Computed values

## Nb2CN (R-3m)
DFT-PBEsol results
volume per atom: 10.8 Å³/atom

## SnPbO2Se (I4mm)
DFT (LDA) results
remark: doubtful: it includes the strain energy of another functional's geometry
E_form: -1.12 eV atom⁻¹